DFT results

| crystal | space group | functional | remark | energy of formation [eV per atom] |
|---|---|---|---|---|
| Sn4GeS4Se6 | P3m1 | PET-OMAD-S+D3(BJ) (machine-learned potential) | doubtful: it relaxed to a cell whose proportions differ from the given one's by over 8% | -0.40 |
| Ti4Ag3Hg | I4/mmm | MACE-MPA-0 (machine-learned potential) | - | 0.06 |
| W2RuCu | Cmmm | PET-OMAD-S (machine-learned potential) | - | 0.19 |
| NaSrRhF6 | P312 | DFT-HSE06 | - | -2.87 |